DFT results

C15H13FO3S in P-1, triclinic
functional: r²SCAN+rVV10
electron effective mass along the a axis: 1.5 mₑ